[PBEsol] perovskite-type YRh3B: shear modulus = 95 GPa, elastic modulus (E) = 248 GPa
[r²SCAN] La3Y2Pt3 (space group P6_3/mcm): ρ = 9.28 g/cm^3, energy above the convex hull of competing phases = 30 meV/atom, crystal binding energy relative to isolated atoms = 5.65 eV per atom, total DOS at the Fermi energy = 0.90 per eV per atom
[r²SCAN] dysprosium orthogallate (space group P6_3cm): flatness of the equilibrium crystal shape = 1, average surface energy γ_avg of the Wulff particle = 1.12 J/m2, formation energy of a 5-nanometer particle = -2.898 eV per atom
[derived from HSE06, and from the study of self-trapping (r2SCAN+rVV10, with the carrier's self-interaction removed), with any spin-orbit correction] Mg2CdTeSe2 (space group Cmc21): calculated Eg (incl. any SOC shift) − STH level depth = 1.88 eV